Calculated properties

Within r2SCAN with HSE06 band edges, hydrogen in an interstitial position in chalcopyrite CdGeP2 [I-42d, #122] (in the growth regime where the defect forms most readily) (remark: further charges may be stable) is found to have a formation energy for EF in the middle of the band gap of 1.48 eV.

Fluorine replacing oxygen in orthorhombic InLaO3 [Pnma, #62] (multiplicity 4, Wyckoff letter c, fractional position 0.46, 0.25, 0.61) was studied in r2SCAN with HSE06 band edges, where its charge-state transition level (+/0) referenced to the VBM equals 4.29 eV and its charge-state transition level (+/0) under the CBM equals 0.01 eV.

A (10-1)-oriented surface of double perovskite NbO6ScSr2 [P2_1/c, #14] (top layer O, then O and O, from the bulk band edges) was studied in r2SCAN, where its ionisation energy equals 6.47 eV.

Within HSE06, a random alloy of GeSe1.5S0.5 [I-42d] is found to have a calculated Eg (with SOC) of 2.51 eV, a calculated direct band gap of 2.88 eV and a calculated band-gap bowing of 0.66 eV.